Calculated properties

compound	case	functional	shortest distance from the molecule's H to the surface's Cu [angstrom]	q_Bader of the adsorbed molecule [e]
clean (111) facet of Cu	(tert-butyl)(dimethylamino)dimethylsilane adsorbed, 0.88 nm² supercell	r²SCAN+rVV10	2.23	0.02